InLiSe4Zn2 (space group I-42m, no. 121)
functional: AFQMC on cohesion (with the RPA's size correction)
cohesive energy from auxiliary-field quantum Monte Carlo: 3.13 eV/atom
correlation share of E_coh: 37 %

BaO4S (space group I41/amd, no. 141)
functional: AFQMC on cohesion (with the RPA's size correction)
cohesive energy from auxiliary-field quantum Monte Carlo: 5.08 eV/atom
correlation share of E_coh: 40.9 %
measured: BaO4S (Pnma): cohesive energy 2929 kJ/mol (298 K, standard enthalpy of atomisation)

CuGaMg2S4 (space group I-42m, no. 121)
functional: AFQMC on cohesion (with the RPA's size correction)
cohesive energy from auxiliary-field quantum Monte Carlo: 3.93 eV/atom
correlation share of E_coh: 35 %

chalcopyrite CdSnP2 (space group I-42d)
functional: AFQMC on cohesion (with the RPA's size correction)
cohesive energy from auxiliary-field quantum Monte Carlo: 3.056 eV/atom
correlation share of E_coh: 54 %

Mg4O5Zn (space group C2/m, no. 12)
functional: AFQMC on cohesion (with the RPA's size correction)
cohesive energy from auxiliary-field quantum Monte Carlo: 4.88 eV/atom
correlation share of E_coh: 32 %

CdGeRb2Te4 (space group I-42m, no. 121)
functional: AFQMC on cohesion (with the RPA's size correction)
cohesive energy from auxiliary-field quantum Monte Carlo: 2.745 eV/atom
correlation share of E_coh: 47 %

BiCs2F6Li (space group Fm-3m, no. 225)
functional: AFQMC on cohesion (with the RPA's size correction)
cohesive energy from auxiliary-field quantum Monte Carlo: 3.919 eV/atom
correlation share of E_coh: 37 %

half-Heusler CaLiP
functional: AFQMC on cohesion (with the RPA's size correction)
cohesive energy from auxiliary-field quantum Monte Carlo: 3.39 eV/atom
correlation share of E_coh: 36.9 %

AsCuK2 (space group Cmcm, no. 63)
functional: AFQMC on cohesion (with the RPA's size correction)
cohesive energy from auxiliary-field quantum Monte Carlo: 2.491 eV/atom
correlation share of E_coh: 57 %

O5Sc2Ti (space group Cmcm, no. 63)
functional: AFQMC on cohesion (with the RPA's size correction)
cohesive energy from auxiliary-field quantum Monte Carlo: 6.866 eV/atom
correlation share of E_coh: 33 %

BeMgP4Si2 (space group I-4, no. 82)
functional: AFQMC on cohesion (with the RPA's size correction)
cohesive energy from auxiliary-field quantum Monte Carlo: 4.03 eV/atom
correlation share of E_coh: 41 %

chalcopyrite N2SiZn
functional: AFQMC on cohesion (with the RPA's size correction)
cohesive energy from auxiliary-field quantum Monte Carlo: 4.93 eV/atom
correlation share of E_coh: 41 %

CaI4Na2 (space group Cmmm, no. 65)
functional: AFQMC on cohesion (with the RPA's size correction)
cohesive energy from auxiliary-field quantum Monte Carlo: 3.071 eV/atom
correlation share of E_coh: 28 %

defect chalcopyrite Ga2Te4Zn
functional: AFQMC on cohesion (with the RPA's size correction)
cohesive energy from auxiliary-field quantum Monte Carlo: 2.864 eV/atom
correlation share of E_coh: 49 %

Al3GaN4 (space group Pm, no. 6)
functional: AFQMC on cohesion (with the RPA's size correction)
cohesive energy from auxiliary-field quantum Monte Carlo: 5.54 eV/atom
correlation share of E_coh: 36.5 %

CdLi4O3 (space group Imm2, no. 44)
functional: AFQMC on cohesion (with the RPA's size correction)
cohesive energy from auxiliary-field quantum Monte Carlo: 3.75 eV/atom
correlation share of E_coh: 39 %

B3 BeSe
functional: AFQMC on cohesion (with the RPA's size correction)
cohesive energy from auxiliary-field quantum Monte Carlo: 4.09 eV/atom
correlation share of E_coh: 29.6 %
measured: cohesive energy 725 kJ/mol (heats of formation)

LiSi2N3 (space group Cmc21)
functional: AFQMC on cohesion (with the RPA's size correction)
cohesive energy from auxiliary-field quantum Monte Carlo: 5.617 eV/atom
correlation share of E_coh: 36 %

F3In (space group R-3c, no. 167)
functional: AFQMC on cohesion (with the RPA's size correction)
cohesive energy from auxiliary-field quantum Monte Carlo: 4.033 eV/atom
correlation share of E_coh: 30 %
measured: cohesive energy 4.31 eV per atom (heats of formation)

Br2ORb4 (space group I4/mmm, no. 139)
functional: AFQMC on cohesion (with the RPA's size correction)
cohesive energy from auxiliary-field quantum Monte Carlo: 2.851 eV/atom
correlation share of E_coh: 38 %

AlIn3P4 (space group I-42m, no. 121)
functional: AFQMC on cohesion (with the RPA's size correction)
cohesive energy from auxiliary-field quantum Monte Carlo: 3.624 eV/atom
correlation share of E_coh: 45 %

α-cristobalite GaO4P
functional: AFQMC on cohesion (with the RPA's size correction)
cohesive energy from auxiliary-field quantum Monte Carlo: 5.223 eV/atom
correlation share of E_coh: 36 %

Be2CaN2 (space group I4/mcm, no. 140)
functional: AFQMC on cohesion (with the RPA's size correction)
cohesive energy from auxiliary-field quantum Monte Carlo: 4.97 eV/atom
correlation share of E_coh: 33 %

AlGaP2 (space group P-4m2, no. 115)
functional: AFQMC on cohesion (with the RPA's size correction)
cohesive energy from auxiliary-field quantum Monte Carlo: 4.03 eV/atom
correlation share of E_coh: 41.4 %